1. Ba2CuGa3Al4 in C222, Pb substituting for Ga (5-fold site), 1 in 9: r2SCAN+SOC electronic density of states near the Fermi level (within about 0.4 eV) 0.323 states/eV per atom
2. BiSb₃S₂Te₄ in No. 6, 2D sheet, 2 layers: rev-vdW-DF2 computed E_gap 0.46 eV